We ran HSE06 hybrid DFT on HfO2 in the tetragonal P42/nmc phase with 6.25% yttrium and 3.12% tungsten substitution on the cation sublattice (stress-free, one quasi-random Hf29Y2WO64 cell) (remark: the same calculation in r2SCAN+rVV10 missed its lab check; the tetragonal cell is distorted, and is tetragonal only on average; functionals disagree widely) and found that its mean static dielectric constant at fixed strain is 45.0, its lowest principal clamped static permittivity ε^S is 20.2, its intermediate principal static dielectric constant (strain-clamped) is 46.4 and its largest principal static dielectric constant at fixed strain is 68.5. When perovskite SrHfO3 with 1 W for Hf and 1 Sr vacancy in 8 formula units (lowest arrangement found, stress-free, space group P1, pseudocubic axes a ≤ b ≤ c, single domain at 0 K and fixed strain) is calculated with r²SCAN+rVV10 with PBEsol's Born charges and ε∞ (remark: this method missed its lab check; the cell is polar, so this may be a frozen ferroelectric's response), the avg. static dielectric constant κ is 36.1, the a-axis static dielectric constant is 39.4, the εb(0) is 36.4 and the c-axis static dielectric constant is 32.5. When HfO2 in the tetragonal P42/nmc phase with 3.12% barium and 6.25% tantalum substitution on the cation sublattice (stress-free, one quasi-random Hf29Ta2BaO64 cell) is calculated with r2SCAN meta-GGA (remark: the same calculation in r2SCAN+rVV10 missed its lab check; the tetragonal cell is distorted, and is tetragonal only on average), the mean static dielectric constant at fixed strain is 30.3, the lowest principal clamped static permittivity ε^S is 23.2, the intermediate principal static dielectric constant (strain-clamped) is 32.3 and the largest principal static dielectric constant at fixed strain is 35.4. We ran DFT-LDA on ZrO2 with the monoclinic P21/c structure, Eu acceptors on 6.25% of the cation sublattice, O-site vacancies (1.56%) providing charge compensation (stress-free, one quasi-random Zr30Eu2O63 cell) and found that its mean static dielectric constant at fixed strain is 19.2, its lowest principal clamped static permittivity ε^S is 16.2, its intermediate principal static dielectric constant (strain-clamped) is 19.8 and its largest principal static dielectric constant at fixed strain is 21.7.